At the HSE level, a P_{B} center in rhombohedral La2Pd6B (space group #166) (on 1 of 4 sublattice sites) shows a DOS near EF (about ±0.4 eV) of 0.220 states/eV per atom.